First-principles data

- LaScMo10 [I4/mmm]: SOGGA formation energy per atom 0.16 eV per atom
- CsNO2 [C2]: DFT (LDA) formation energy per atom -1.19 eV per atom [experimental value: CsNO2 (Pm-3m): formation enthalpy = -85 kcal/mol (298 K)]
- KCuC2 [P4/mmm]: DFT-r2SCAN formation energy per atom 0.17 eV per atom
- Tl3Cd2Cl7 [I4/mmm]: DFT-r2SCAN formation energy per atom -1.28 eV per atom